First-principles data

PBEsol gives Y4AsBiSb2 [Cmmm] (-1.2% biaxial strain in the (001) plane) a lowest optical-branch frequency at the BZ center (negative for an imaginary mode) of 64.10 cm-1.